Simulation summary

Task: estimate the HSE06 result for the Cr$_{\mathrm{Mn}}$ defect in Br$_6$GeMn$_2$ (C2/m, #12) (1 in 8).
Answer: calculated largest spacing between adjacent energy levels near the Fermi level 2.966 eV, calculated energy of the lowest unoccupied state relative to the highest occupied state 2.966 eV, cell spin magnetic moment 39 μ_B and largest atomic spin magnetic moment 4.564 μ_B

Q: What does evGW@r2SCAN give for perovskite zinc metagermanate (Pnma, #62)?
A: The calculated largest spacing between adjacent energy levels near the Fermi level is 4.766 eV and the calculated energy of the lowest unoccupied state relative to the highest occupied state is 4.766 eV.